Computed values

| Formula | Case | Functional | Remark | Segregation energy from a substitutional site in bulk Rh (negative if bound) (most stable site) [eV] |
|---|---|---|---|---|
| Zr segregated at the Σ5 (210)[001] symmetric tilt grain boundary in fcc Rh | one solute per 0.81 nm² of boundary area | r²SCAN | this method missed its lab check | -0.63 |